Calculated properties

crystal  symmetry  system  method  remark  result
HF2⁻-induced cleavage of the Si-C bond of Si(OH)3-CF3 in water (cluster model of an as-deposited or plasma-treated low-k film)  -  3 further explicit waters, etchant at 1 mol/L, associative path  ωB97M-V/SMD//B3LYP-D4  this method missed its lab check; the change with temperature is unreliable  largest free energy barrier at 80 °C measured from the reactants or any preceding minimum 65.8 kJ mol⁻¹; per-bond log10 TST rate (rate in s⁻¹) for 1 M etchant at T = 80 °C 3.1
gaseous Y(NH2)(OiPr)2⁻  -  doublet, anion of: amidodiisopropoxoyttrium  ωB97X-D3(BJ)  -  zero-point energy correction 5.927 eV
forward step dmap* + H2O2* → Hdmap* + OOH* on nickel(111)  -  Hdmap: 1-dimethylamino-2-propanol, dmap: 1-dimethylamino-2-propoxide  r2SCAN+rVV10//rev-vdW-DF2  the same calculation in rev-vdW-DF2 missed its lab check; close to its periodic image, so may depend on the cell's size; no saddle was found on the path; a reactant or product has no intact minimum; further bonds break past the saddle  peak energy of the proposed reaction pathway with respect to the separately adsorbed reactants 0.30 eV
RhSi  Pnma  free-standing [001] nanowire (d = 0.84 nm), 26 atoms per repeat, as Rh13Si13  PBEsol + non-self-consistent spin-orbit coupling on rescaled r2SCAN geometries  partly reconstructed from the ideal cut  N(EF) 0.739 states/(eV atom)
a-InGaZnO4 (cooling rate 270 K/ps)  -  Zn atom (bonded to 4 O; 3.01 Å from the defect) at an O vacancy with one H 4.0 Å away (charge +1; as H on metal; the missing O was bonded to 1 In and 2 Zn; the metals nearest to the vacant site are Zn at 1.8 Å, In at 2.2 Å, Zn at 2.3 Å, In at 2.8 Å and Ga at 3.1 Å)  LAK on r2SCAN geometries  such values missed their lab check; a learned potential made the glass; includes a lasting rearrangement of the glass  zinc-67 quadrupolar coupling C_Q 23.3 MHz
reaction IrCp(CO)* → Ir(Cp)* + CO* on Ir(100)  -  -  harmonic transition-state theory on optB88-vdW//rev-vdW-DF2  the same calculation in rev-vdW-DF2 missed its lab check on barriers; an earlier saddle may be higher  300 °C reverse rate constant per site at unit coverages, log10(k/s⁻¹) 3.7
solid In(tBu)3  -  molecular crystal, space group P21/c, 4 formula units per primitive cell  rev-vdW-DF2  -  lowest Γ-point optical phonon wavenumber 28 1/cm
the reaction CH3N(CH3)CH2CH2* → N(CH3)2* + C2H4* on Al-terminated Ni2Al3(10-11)  -  -  harmonic transition-state theory on RPBE//rev-vdW-DF2  -  log10 of the forward rate constant in s⁻¹ at 200 °C 3.4; log10 of the forward rate constant in s⁻¹ at 300 °C 5.4; log10 of the forward rate constant in s⁻¹ at 400 °C 6.8; 300 °C reverse rate constant per site at unit coverages, log10(k/s⁻¹) -5.4
In-Ga-Zn oxide (amorphous, 3:1:1 metal atomic ratio)  -  Zn atom (neighbours O at 1.93, 2.06, 2.07 and 2.08 Å; nearest metal In at 3.06 Å; 3.12 Å from the defect) at an O vacancy holding one H (charge 0; as H on metal; the missing O was bonded to 2 In and 2 Zn; nearest metals Zn at 1.9 Å, In at 2.3 Å, In at 2.3 Å, Zn at 2.5 Å and Zn at 3.1 Å)  HSE06 on r2SCAN geometries  a learned potential made the glass; it may ionize in a larger cell; this form is never the stable one in HSE06  site-projected s spin magnetisation (PAW sphere) 0.019 electrons; spin-up minus spin-down p occupancy of the atom's PAW sphere 0.013 electrons; d spin density integrated over the atom's PAW sphere 0.007 electrons
Ru  P63/mmc  Cl-H complex (off-center substitutional Cl at the Ru site, interstitial H), 96-site supercell, 4.85 Å apart, sharing no host neighbours, Cl beside 3 Ru, H beside 6 Ru  r2SCAN meta-GGA  -  relaxation volume difference ΔΩ_rel (pair minus sum of isolated defects) -0.2 Å3; largest displacement among the host lattice atoms 0.08 angstrom; Bader charge on Cl -0.47 e; shortest Cl-Ru interatomic distance 2.30 angstrom; distance of the chlorine atom from its nominal lattice position 0.55 angstrom; Bader charge on H -0.19 e
Ni(PF3)4* → Ni(PF3)3* + PF3* step on the Ni/Si-terminated NiSi(010) slab (bulk axes ordered b < a < c)  -  -  rev-vdW-DF2  this method puts whole depositions too far uphill; the surface itself rearranges  energy change of the surface reaction, each species adsorbed on its own -1.52 eV
Co  P63/mmc  free-standing 1.19 nm thick (0001) film, 6 atomic layers, with 9.6 N atoms/nm² adsorbed in an ordered layer on the top face, 300 K, current along [11-20]  r2SCAN on rescaled PBEsol geometries  not checked against measurements; for the clean film: a lower magnetic state may have been missed  fraction of the adsorbate-free film's ballistic conductance along the same lattice direction 0.776
hydroxylated m-ZrO2(001) at a bridging OH coverage of 7.5 nm⁻²  -  C atom (in C9H17N2Zr; bonded to 3 H and N; C-N 1.45 Å; one of 2 alike) of the adsorbed product of the step O-H* + ZrCp(NMe2)3 → O-Zr(C5H5)(NMe2)2* + HNMe2, coverage 0.93 per nm²  r2SCAN ΔSCF on r2SCAN+rVV10 geometries  its lab check passed, but had no case like this; the product may have lower forms  C 1s BE (vs. E_vac of the adsorbate-free surface, one-point calibration to experiment) 289.78 eV
the reaction HCHO* → CH2* + O* on Mo(110) precovered with 2.3 (Cp) per nm²  -  1.75 nm² cell  rev-vdW-DF2  not checked against measurements  energy change of the surface reaction, each species adsorbed on its own -1.62 eV
GaMe3 adsorbed on α-quartz SiO2(10-10) with 7.6 vicinal silanols per nm²  -  coverage 0.76 per nm², intact  r2SCAN+rVV10  -  shortest Ga_ads–O_surf bond distance 2.18 angstrom; largest-magnitude change in Ga-C bond length on adsorption (signed) 0.022 angstrom
amorphous In-Ga oxide (In:Ga = 2:1)  -  O atom (bonded to 2 In and 1 Ga; 2.89 Å from the defect) at an O vacancy holding two H (charge 0; as two H on metals; the missing O was bonded to 2 In and 1 Ga; nearest metals Ga at 1.9 Å, In at 2.0 Å, In at 2.1 Å, In at 3.4 Å and In at 3.8 Å)  r2SCAN meta-GGA  such values missed their lab check; a learned potential made the glass; the structure isn't a minimum in HSE06; includes a lasting rearrangement of the glass  ¹⁷O quadrupole coupling C_Q (eQV_zz/h) -4.71 MHz; quadrupolar asymmetry parameter ηQ 0.80
InGaZnO4 (R3m) containing 1.4×10²¹ cm⁻³ of As_Zn defects (11.1% of Zn sites)  -  crystal with Ga and Zn in separate layers, periodic array of neutral dopants, at the undoped r2SCAN lattice, site symmetry 1, no spin-orbit coupling  LAK on r2SCAN geometries  not checked against measurements; another form is close in energy, and other methods may prefer it  doping-induced shift of the lowest sublevel of the split valence band edge -0.286 eV; Bloch spectral weight of the lowest level of the split VBM 12 %; doping shift ΔEv of the second-lowest-energy component of the split VB edge -0.042 eV; weight of the second-lowest split VBM level in the spectral function 32 %; ΔEVB of the third-lowest split valence band edge level on doping 0.092 eV; spectral weight of the third-lowest VBM-derived level 21 %
monoclinic HfO2  P21/c  (F_O–Nb_Hf) defect complex, charge 0, spin 1, on the O site with 3 Hf at a mean 2.08 Å, about C1 symmetry, nucleus: Hf with 7 O at 2.05 to 2.26 Å, 3.35 Å from the atom with the most spin  DD-PBE0 on HSE06 geometries  hardly checked against measurements for such a metal; the isotropic part lacks core polarization  isotropic hyperfine coupling constant of ¹⁷⁷Hf 7.44 MHz; axial part (A∥ − A_iso)/2 of the ¹⁷⁷Hf hyperfine tensor -0.19 MHz
the aqueous cleavage of the Si-O bond of Si(CH2OH)(OH)2-OSiH3 (a cluster model of a low-k film or a silane's monolayer) by HF2⁻  -  3 further explicit waters, etchant at 1 mol/L, associative path  LC-ωPBE-D3(BJ)/SMD//B3LYP-D4  this method missed its lab check  largest free energy barrier at 25 °C measured from the reactants or any preceding minimum 48.9 kJ mol⁻¹; per-bond log10 TST rate (rate in s⁻¹) for 1 M etchant at T = 25 °C 4.2
diamond-cubic Ge  Fd-3m  vanadium at a substitutional site, in its lowest form at each charge  DD-r2SCAN  -  ΔV_rel (q = -1, EF = EV) 5.0 Å3; defect relaxation volume in charge state -1 at EF = E_CBM -2.7 Å3; gradient of formation energy against tensile biaxial strain, (001) plane, charge -1, p-type limit (EF at VBM) -30 meV/%; dE_f/dε (uniaxial stress ∥ [110], tensile ε > 0, q = -1, EF = E_VBM) -15 meV/%
(111) surface of TiN with a full oxygen overlayer where the next nitrogen layer would lie and hydrogen on every third oxygen atom  -  Zn atom (in C2H5Zn; bonded to C, and to 3 O of the surface) of the adsorbed product of the step O-H* + ZnEt2 → O-ZnEt* + C2H6, coverage 1.08 per nm²  r2SCAN ΔSCF on r2SCAN+rVV10 geometries  its lab check passed, but had no case like this; an idealized termination; its calibration, in a metal, may not carry over; the product may have lower forms  Zn 2p3/2 BE (vs. EF, one-point calibration to experiment) 1022.41 eV
initially clean Cu(111) with 4.6 H atoms added per nm²  -  recoil ejection of CuH from the surface, kick along the outward normal to the group CuH as a whole with ligands that it shared with its neighbours, which has 9 Cu-Cu, 1 Cu-H and 2 H-Cu bonds to the surface and whose Cu lies 0.91 Å below the highest atom, 0.66 nm² cell at 0 K  RPBE on r2SCAN geometries  the same calculation in r2SCAN missed its lab check on differences between elements' cohesive energies  frozen-geometry removal energy E_rem of neutral CuH 3.59 eV
amorphous Ga-Zn oxide (Ga:Zn = 1:2)  -  O atom (bonded to 1 Ga and 3 Zn at 1.89 to 2.11 Å), defect-free, quenched sample 6  r2SCAN with semicore states  such values missed their lab check; a learned potential made the glass  ¹⁷O quadrupole coupling C_Q (eQV_zz/h) -2.35 MHz
clean Si(111)-2×2 with adatoms  -  band of the umbrella of CH3 bonded to Si (one mode per cell) at the reacting site after the step SiH3CH3(g) → SiH2CH3* + H* (at an adatom and the nearest rest atom (bare Si and bare Si)), 1.5 nm² cell  DFT (PBEsol)  not checked against measurements; the product may have lower forms  IIR per cell (E ⊥ surface) 2.0 km/mol